DFT results

formula & space group & case & functional & result & experiment \\
\hline
CoIrMnSn & F$\bar{4}$3m, no. 216 & - & PBEsol & unit cell dimension a 6.108 Å; theoretical density 12.38 g/cc; ⟨d$_{NN}$⟩ 2.645 Å & - \\
bcc Ta & - & -0.5% biaxial strain parallel to (111) & r2SCAN & unit cell dimension a 3.299 Å; theoretical density 16.73 g/cc; ⟨d$_{NN}$⟩ 2.851 Å; shortest Ta nearest-neighbour distance 2.851 Å; longest Ta bond length in the first coordination shell 2.877 Å; relative change in the (111) interplanar spacing 0.520 % & unstrained Ta (Im-3m): density 16.6 g/cm³ (bulk); unstrained Ta (body-centered cubic, Im-3m): a = 3.303 Å (293 K) \\
Cu$_{2}$IrMo$_{4}$Rh & P4/mmm, no. 123 & -4.5% biaxial strain parallel to (001) & r2SCAN & unit cell dimension a 3.549 Å; c lattice constant 8.545 Å; theoretical density 12.44 g/cc; ⟨d$_{NN}$⟩ 2.509 Å; shortest Rh nearest-neighbour distance 2.509 Å; longest Rh bond length in the first coordination shell 2.777 Å & - \\
CrMn$_{6}$Ti$_{5}$ & Immm, no. 71 & - & r2SCAN & unit cell dimension a 4.153 Å; b-axis lattice constant 5.870 Å; c lattice constant 12.41 Å; theoretical density 6.818 g/cc; ⟨d$_{NN}$⟩ 2.494 Å; shortest Mn nearest-neighbour distance 2.463 Å & - \\
Au$_{2}$Li$_{7}$ & P$\bar{3}$1m, no. 162 & - & r2SCAN & unit cell dimension a 5.076 Å; c lattice constant 6.815 Å; theoretical density 4.833 g/cc; ⟨d$_{NN}$⟩ 2.695 Å & - \\
Pd3Cu2In2 & C2/m & - & PBEsol & unit cell dimension a 8.437 Å; b-axis lattice constant 4.128 Å; c lattice constant 6.207 Å; theoretical density 10.57 g/cc; ⟨d$_{NN}$⟩ 2.596 Å; conventional unit-cell parameter β 100.7 deg & - \\
BaCu$_{2}$GeSn & I4mm, no. 107 & +1.2% biaxial strain parallel to (001) & r2SCAN & unit cell dimension a 4.554 Å; c lattice constant 10.71 Å; theoretical density 6.814 g/cc; ⟨d$_{NN}$⟩ 2.730 Å; shortest Ba nearest-neighbour distance 3.414 Å; longest Ba bond length in the first coordination shell 3.910 Å & - \\
27H-SiC & P3m1 & +0.5% uniaxial strain along [11-20] & HSE06 & unit cell dimension a 3.075 Å; c lattice constant 67.83 Å; theoretical density 3.227 g/cc; ⟨d$_{NN}$⟩ 1.882 Å; shortest Si nearest-neighbour distance 1.881 Å; longest Si bond length in the first coordination shell 1.891 Å & unstrained SiC (27H, P3m1): a = 3.079, c = 67.996 Å; unstrained SiC (phase not stated): density 3200 kg/m³ (filament) \\